DFT results

Ti3Co3GeSi2 [P-6] by r2SCAN -> E_form -0.69 eV per atom
Al8Te4Se3S [P3m1] by HSE06@PBE -> calculated direct gap Eg,dir 1.839 eV
SnSi4C5 [Cm] by PBE -> E_form -0.01 eV per atom
B2 MgSc [Pm-3m], -1.6% uniaxial strain along [110] by r2SCAN -> density 2.489 g/cm3, mean nearest-neighbor separation 3.097 Å, shortest Sc nearest-neighbour distance 3.097 Å, longest center-to-vertex distance in the Sc coordination polyhedron 3.119 Å, strain averaged over the two transverse directions 0.444 %